ZnBe₃Te₄ (space group P4̄3m) by perturbation theory (r2SCAN) → clamped-ion permittivity ε∞ used for AMSET transport calculations 7.1